RPBE ΔSCF on r2SCAN+rVV10 geometries run on bare θ-TaN(0001), ending in Ta, surface Ta atom (bonded to 3 N, and to 2 F of the adsorbate; 0.1 Å above the adsorbate-free surface's top heavy atom) beside reacted MoF6 (split into F4Mo (on Ta) and 2 × F (on Ta)), coverage 1.12 per nm² (remark: its lab check passed, but had no case like this; the surface is metastable, as it has a lower form; its calibration, in a metal, may not carry over; other products may be lower) finished: Ta 4f7/2 core-level binding energy (CLBE, Fermi-level reference, aligned to one measured peak) = 23.21 eV
RPBE ΔSCF on r2SCAN+rVV10 geometries run on clean (110) surface of tantalum, surface Ta atom (bonded to 10 Ta, and to Si of the adsorbate; 0.1 Å above the adsorbate-free surface's top heavy atom) beside the adsorbed product of the step SiH3* → SiH2* + H* (earlier: SiH4 dissociates at its bond to H), coverage 0.81 per nm² (remark: its lab check passed, but had no case like this; the product may have lower forms) finished: Ta 4f7/2 core-level binding energy (CLBE, Fermi-level reference, aligned to one measured peak) = 22.01 eV, Ta 4f7/2 chemical shift referenced to the substrate's own Ta 4f7/2 line = 0.44 eV